Computed values

Formula, Symmetry, Functional, Result
K2LiBe2F7, P-421m, r2SCAN meta-GGA, me* (∥ ab) 0.64 m₀; electron effective mass along the c axis 0.67 m₀
rhombohedral Al4 La1 O12 Y3, R32, r2SCAN meta-GGA, me* (∥ ab) 2.2 m₀; electron effective mass along the c axis 1.6 m₀
monoclinic Ba6 F3 N1 P2, C2/m, r2SCAN+rVV10, electron m* at 6° relative to [101] 0.52 m₀; effective electron mass in the b direction 0.60 m₀; electron m* at 2° relative to [10−1] 0.91 m₀
monoclinic Er5 Mo2 O12, C2, r2SCAN+U, electron mass 3° off the a-axis 1.9 m₀; effective electron mass in the b direction 3.0 m₀; electron effective mass at 3° from c* 8.8 m₀
monoclinic LiV3O8 (lithium trivanadate), P2_1/m, r2SCAN meta-GGA, effective electron mass in the b direction 0.88 m₀; electron m* at 23° relative to [101] 41 m₀
monoclinic C10H12O4S, P2_1, r2SCAN+rVV10, effective electron mass in the b direction 2.0 m₀; electron mass 2° off the a-axis 17 m₀
triclinic Cl6 Mn1 V1, P1, r2SCAN+U+rVV10, electron m* at 13° relative to [01−1] 3.0 m₀; electron m* at 7° relative to [101] 9.0 m₀
rhombohedral K3 La3 O8 Pt1, R-3m, r2SCAN meta-GGA, me* (∥ ab) 1.0 m₀; electron effective mass along the c axis 1.3 m₀
rhombohedral B3 Lu1 O9 Sr3, R-3, r2SCAN meta-GGA, me* (∥ ab) 0.48 m₀; electron effective mass along the c axis 0.55 m₀
tetragonal Cr1 Mg30 O32 V1, P4/mmm, r2SCAN+U, me* (∥ ab) 10 m₀; electron effective mass along the c axis 1.1 m₀
orthorhombic Cl5 Cs1 Ti1, Imm2, r2SCAN+rVV10, conduction-band effective mass along a 5.4 m₀; electron effective mass along the c axis 33 m₀
monoclinic Br6 Ga1 Rb5, C2/m, r2SCAN+rVV10, conduction-band effective mass along a 0.93 m₀; effective electron mass in the b direction 0.96 m₀; electron effective mass perpendicular to the ab plane 3.0 m₀
AcAlIrO6, P312, r2SCAN meta-GGA, me* (∥ ab) 6.1 m₀; electron effective mass along the c axis 4.8 m₀
monoclinic At1 Br2 Y2, C2/m, r2SCAN+rVV10, effective electron mass in the b direction 1.1 m₀; electron effective mass at 24° from c* 4.5 m₀; electron m* at 2° relative to [10−1] 11 m₀
Mg2MnVO6, P1, r2SCAN+U, electron effective mass me* at 2° from c 1.5 m₀; electron m* at 15° relative to [110] 4.9 m₀; effective mass of electrons (23° from the normal to the a–c plane) 14 m₀
monoclinic Co4 Mg1 O8, C2/m, r2SCAN+U, effective electron mass in the b direction 5.2 m₀; electron mass 7° off the a-axis 9.9 m₀; electron effective mass at 7° from c* 23 m₀
monoclinic Br8 Fe2 Sn1, C2/m, r2SCAN+U+rVV10, electron effective mass along the c axis 4.1 m₀; effective electron mass in the b direction 37 m₀
YCrPaO6, P312, r2SCAN meta-GGA, me* (∥ ab) 2.3 m₀; electron effective mass along the c axis 10 m₀
monoclinic Au2 Cs3 O4, C2, r2SCAN meta-GGA, electron m* at 9° relative to [10−1] 4.5 m₀; electron m* at 25° relative to [101] 6.3 m₀
rhombohedral Cu3 Te3 Y1, R-3, r2SCAN meta-GGA, me* (∥ ab) 0.64 m₀; electron effective mass along the c axis 0.98 m₀
monoclinic Ca1 Cl8 Pb2 Sr1, P2/m, r2SCAN+rVV10, effective electron mass in the b direction 0.35 m₀; electron effective mass me* at 12° from c 0.97 m₀; me* (12° from a*) 4.6 m₀
rhombohedral Cr2 Ge1 O6 Zn1, R3, r2SCAN+U, me* (∥ ab) 1.7 m₀; electron effective mass along the c axis 2.8 m₀
bromide of Millon's base (Hg2NBr), -, r2SCAN+rVV10, me* (∥ ab) 0.31 m₀; electron effective mass along the c axis 0.27 m₀
trigonal Cl8 Cs3 Mn2 Rb1, P-3m1, r2SCAN+U+rVV10, me* (∥ ab) 0.51 m₀; electron effective mass along the c axis 0.57 m₀
CsTlSe4, Cm, r2SCAN+rVV10, effective electron mass in the b direction 0.065 m₀; electron mass 9° off the a-axis 0.93 m₀; electron effective mass at 9° from c* 3.7 m₀
tetragonal O4 Ru1 Sb1, I4_1md, r2SCAN meta-GGA, me* (∥ ab) 0.43 m₀; electron effective mass along the c axis 1.4 m₀
CoScO3 perovskite, -, r2SCAN+U, conduction-band effective mass along a 1.4 m₀; electron effective mass along the c axis 1.4 m₀; effective electron mass in the b direction 4.2 m₀
triclinic Al2 B28 Zr1, P1, r2SCAN meta-GGA, electron m* at 11° relative to [10−1] 0.56 m₀; electron m* at 21° relative to [101] 1.6 m₀; conduction-band effective mass at 13° to the b direction 1.6 m₀
rhombohedral Cs2 F12 Mo3 Na1, R-3m, r2SCAN+U, me* (∥ ab) 0.99 m₀; electron effective mass along the c axis 1.7 m₀
trigonal Ce1 F6 Mo1, P312, r2SCAN+U, electron effective mass along the c axis 19 m₀
SmZrF7, P21, r2SCAN meta-GGA, effective electron mass in the b direction 2.3 m₀; conduction-band effective mass along a 2.4 m₀
monoclinic Li1 Mo1 O4 Pa1, C2/m, r2SCAN+U, effective electron mass in the b direction 3.2 m₀; electron mass 11° off the a-axis 7.0 m₀; electron effective mass at 11° from c* 14 m₀